Simulation summary

Compound & Space group & Theory & Remark & Hole conductivity effective mass (directional harmonic mean) [m0] \\
\hline
RbV2O5 & Pmmn & GGA-PBEsol & doubtful: the gap is so narrow that the bands may be inverted & 4.439 \\